zinc-blende beryllium telluride was studied in PBE+D3, where its electronic permittivity equals 7.50. In experiments on it, the electronic permittivity is 7 (zinc blende, 298 K, infrared reflection).
EuWO$_{4}$ (europium(II) tungstate) (space group I4$_{1}$/a) was studied in B3LYP, where its electronic permittivity equals 3.76. Experiment gives EuWO4 (I41/a) an electronic permittivity of 3.24 (scheelite type).
Within PBE+D3, Sr$_{2}$Nb$_{2}$O$_{7}$ (strontium pyroniobate) (space group Cmc2$_{1}$) is found to have an electronic permittivity of 4.70.
Within HSEsol, Cu$_{3}$CdTi$_{4}$O$_{12}$ (space group Im-3) is found to have an electronic permittivity of 6.04.
ZnO (zinc monoxide) was studied in revPBE+D3, where its electronic permittivity equals 5.01. In experiments on it, the electronic permittivity is 3.73.
Within BLYP, α-aluminum(III) oxide is found to have an electronic permittivity of 3.20. When it is measured, the electronic permittivity is 3.1 (single crystal, 300 K).
celestine (strontium sulphate) (space group Pnma) was studied in revPBE, where its electronic permittivity equals 2.69.
Within HSE06, inverse spinel cupric ferrite (space group Imma) (structure from r2SCAN relaxation) (remark: on the structure from r²SCAN) is found to have an electronic permittivity of 5.46.
Within r2SCAN, sillenite-type Bi$_{12}$GeO$_{20}$ is found to have an electronic permittivity of 5.67.
Within r2SCAN, BaY$_{2}$ZnO$_{5}$ (space group Pnma) (lattice parameters and atomic positions from r2SCAN+rVV10) is found to have an electronic permittivity of 4.20.
Within revPBE+D3, carobbiite (potassium fluoride) is found to have an electronic permittivity of 1.94. In experiments on KF (Fm-3m), the electronic permittivity is 1.85.
BiMg$_{2}$VO$_{6}$ (space group Pnma) was studied in PBE, where its electronic permittivity equals 3.97.
Within revPBE+D3, double perovskite lanthanum magnesium titanate is found to have an electronic permittivity of 5.19.
Within BLYP, CdCl2-type nickelous chloride (space group R-3m) (remark: it relaxed far from the starting structure) is found to have an electronic permittivity of 2.92.
Within r²SCAN with independent particles and G0W0's gap, zinc-blende ZnS (structure from r2SCAN relaxation) is found to have an electronic permittivity of 5.03. In the lab, ZnS (F-43m) shows an electronic permittivity of 5.2 (sphalerite).
Within PBE0, t-elemental selenium is found to have an electronic permittivity of 5.27. Measurements on Se (P3221) find an electronic permittivity of 6.6 (in the basal plane, crystalline, infrared).